First-principles data

decomposition of surface-bound BH3 to surface-bound BH2 and H on Ir(211) with 3.7 coadsorbed B atoms per nm², cell cross-section 1.09 nm^2 / harmonic transition-state theory on optB88-vdW//rev-vdW-DF2 (remark: the same calculation in rev-vdW-DF2 missed its lab check on clean surfaces' barriers; a bond is so stretched that an adsorbate may be little more than its pieces; an adsorbed state may be short-lived; no saddle was found on the path) / log10 of the forward rate constant in s⁻¹ (200 °C) 10.8 / log10 of the forward rate constant in s⁻¹ (300 °C) 11.2 / log10 of the forward rate constant in s⁻¹ (400 °C) 11.4
the reaction (CH3)2NNH2* → CH3N(CH2)NH2* + H* on Mo(110) precovered with 2.9 (CH3)3CN per nm², 1.75 nm² cell / harmonic transition-state theory on r2SCAN+rVV10//rev-vdW-DF2 (remark: the same calculation in rev-vdW-DF2 missed its lab check on clean surfaces' barriers; may be too fast, as any rise to the separated fragments isn't counted) / log10 of the forward rate constant in s⁻¹ (200 °C) 9.0 / log10 of the forward rate constant in s⁻¹ (300 °C) 9.5 / log10 of the forward rate constant in s⁻¹ (400 °C) 9.8